DFT results

formula  system  theory  remark  result
N on Si's site near the interface of pseudomorphic Si0.75Ge0.25 on Si(001)  0.3 Å into the Si0.75Ge0.25 from interface 1, at a site bonded to 1 Ge + 3 Si  r²SCAN  one site in one model; one charge is only metastable; the same calculation in HSE06 missed its lab check  +1/0 CTL relative to the Si0.75Ge0.25 VBM -0.18 eV
O vacancy near the SiO2/Si0.75Ge0.25(110) interface, with Si0.75Ge0.25 strained to Si  layer: amorphous SiO2, distance from interface 1: 4.3 Å, bonded atoms: 2 Si  TASK  one site in one model; one charge is only metastable; the same calculation in HSE06 missed its lab check  +2/+1 CTL relative to the Si0.75Ge0.25 VBM -0.82 eV; +2/0 CTL relative to the Si0.75Ge0.25 VBM -2.03 eV; +1/0 CTL relative to the Si0.75Ge0.25 VBM -3.24 eV